Q: What does optB86b-vdW on r2SCAN geometries give for Li migration by the vacancy mechanism in MoP (space group P-6m2) (on Mo's site, paired with a vacancy of Mo) (remark: the same calculation in r2SCAN missed its lab check; a structure wasn't relaxed in its final electronic state; a saddle isn't fully relaxed)?
A: The Q at fixed vacancy concentration is 3.78 eV.

Task: estimate the PBEsol on r2SCAN geometries result for Rh migration by the vacancy mechanism in Ti5Si3 (space group P63/mcm) (on Ti's site, paired with a vacancy of Ti) (remark: the same calculation in r2SCAN missed its lab check).
Answer: Q at fixed vacancy concentration 2.60 eV

Q: What does PBEsol on r2SCAN geometries give for Hf migration by the vacancy mechanism in IrO2 (space group P42/mnm) (on Ir's site, paired with a vacancy of Ir) (remark: the same calculation in r2SCAN missed its lab check; a structure wasn't relaxed in its final electronic state)?
A: The Q at fixed vacancy concentration is 4.65 eV.

Task: estimate the RPBE on r2SCAN geometries result for vacancy-mediated Hf diffusion in AlV2C (space group P63/mmc, #194) (Al-site substitutional–vacancy pair, vacancy also on the Al site) (remark: the same calculation in r2SCAN missed its lab check).
Answer: Q at fixed vacancy concentration 0.85 eV

Q: What does RPBE on r2SCAN geometries give for Sc migration by the vacancy mechanism in IrAl (space group Pm-3m) (on Al's site, paired with a vacancy of Al) (remark: the same calculation in r2SCAN missed its lab check)?
A: The Q at fixed vacancy concentration is 2.83 eV.

Q: What does PBEsol on r2SCAN geometries give for vacancy-mediated Ga diffusion in AlRu (space group Pm-3m, #221) (Al-site substitutional–vacancy pair, vacancy also on the Al site) (remark: the same calculation in r2SCAN missed its lab check; a structure wasn't relaxed in its final electronic state; an upper bound; the vacancy wasn't relaxed in its final electronic state)?
A: The Q at fixed vacancy concentration is 3.11 eV.

Q: What does optB86b-vdW on r2SCAN geometries give for Co migration by the vacancy mechanism in TaN (space group P-62m) (on Ta's site, paired with a vacancy of Ta) (remark: the same calculation in r2SCAN missed its lab check; may not be converged with the cell's size; a lower path may be missing)?
A: The Q at fixed vacancy concentration is 3.62 eV.

Q: What does PBEsol on r2SCAN geometries give for vacancy-mediated Sc diffusion in AlNi (space group Pm-3m, #221) (Ni-site substitutional–vacancy pair, vacancy also on the Ni site) (remark: the same calculation in r2SCAN missed its lab check; an upper bound)?
A: The Q at fixed vacancy concentration is 2.50 eV.

Task: estimate the r2SCAN result for vacancy-mediated Au diffusion in HfC (space group Fm-3m, #225) (C-site substitutional–vacancy pair, vacancy also on the C site) (remark: this method missed its lab check).
Answer: Q at fixed vacancy concentration 3.90 eV

Task: estimate the optB86b-vdW on r2SCAN geometries result for Ta migration by the vacancy mechanism in MoN (space group Pnma) (on Mo's site, paired with a vacancy of Mo, axes b < c < a) (remark: the same calculation in r2SCAN missed its lab check; the perfect host can distort, which makes this less sure; a lower path may be missing).
Answer: Q at fixed vacancy concentration 2.88 eV

Task: estimate the PBEsol on r2SCAN geometries result for vacancy-mediated Ir diffusion in Pd2Si (space group P-62m, #189) (Pd-site substitutional–vacancy pair, vacancy also on the Pd site) (remark: the same calculation in r2SCAN missed its lab check).
Answer: Q at fixed vacancy concentration 1.36 eV

Q: What does RPBE on r2SCAN geometries give for vacancy-mediated Y diffusion in Ni2Si (space group Pnma, #62) (replacing nickel, paired with a nickel vacancy, b the shortest and c the longest axis) (remark: the same calculation in r2SCAN missed its lab check; an upper bound)?
A: The Q at fixed vacancy concentration is 0.96 eV.